DFT results

Within rev-vdW-DF2, an adlayer of CN on Al-terminated Al3Ta(110) (1.4 nm² cell) (remark: not checked against measurements; the surface itself rearranges) is found to have an average formation energy per adsorbate at a coverage of 4.3 nm⁻², relative to gas-phase CH4, NH3 and H2 of 2.07 eV and an average formation energy per adsorbate at a coverage of 5.7 nm⁻², relative to gas-phase CH4, NH3 and H2 of 2.10 eV.